First-principles data

formula & space group & theory & net moment [μB/atom] \\
\hline
La3In2Ga3O12 & Ia-3d & r2SCAN & 0.00 \\
MnIn$_{2}$F$_{6}$ & P$\bar{1}$ & r2SCAN+U & 0.00 \\
BaAu9Zn3 & C2/m & r2SCAN & 0.00 \\
AgHg2GaTe4 & I-42m & r2SCAN+rVV10 & 0.00 \\